With DFT (PBEsol), we obtain for In4AlGa3N8 (space group Pm) (remark: doubtful: it includes the strain energy of another functional's geometry) a ΔH_f of -0.33 eV/atom. With PBE+D3(BJ), we obtain for wurtzite InAs (remark: doubtful: it includes the strain energy of another functional's geometry) a ΔH_f of -0.17 eV/atom. In experiments on InAs (F-43m), the formation enthalpy is -58.6 kJ/mol (298 K). With MACE-MPA-0 (machine-learned potential), we obtain for ordered Mg0.5Zn0.5H2SeO5 (space group P-1) a ΔH_f of -1.32 eV/atom. With DFT (PBEsol), we obtain for Y3Sc2InN6 (space group P3m1) (remark: doubtful: it includes the strain energy of another functional's geometry) a ΔH_f of -1.80 eV/atom. Calculations on Sc3InGa2N6 (space group R3) with MACE-MPA-0 (machine-learned potential) yield a ΔH_f of -0.99 eV/atom. With optB88-vdW, we obtain for Si2CN4 (space group Aea2) (remark: doubtful: it includes the strain energy of another functional's geometry) a ΔH_f of -0.77 eV/atom. With DFT-LDA, we obtain for ZrSnS2Se2 (space group P2/m) a ΔH_f of -0.94 eV/atom. Calculations on LaNiBP (space group P4/nmm) with r2SCAN meta-GGA yield a ΔH_f of -0.80 eV/atom. With DFT-LDA, we obtain for Sn2CGe (space group P3m1) a ΔH_f of 0.70 eV/atom. With MS2, we obtain for FeB-type HfSi (space group Pnma) (remark: doubtful: it includes the strain energy of another functional's geometry) a ΔH_f of -0.74 eV/atom. In experiments on it, the formation enthalpy is -142 kJ/mol (298 K). With PET-OMat-S (machine-learned potential), we obtain for CoAl2 (space group I4/mmm) a ΔH_f of -0.41 eV/atom. Calculations on ordered Al0.625In0.375P0.5As0.5 (space group P1) with DFT (PBE) yield a ΔH_f of -0.42 eV/atom.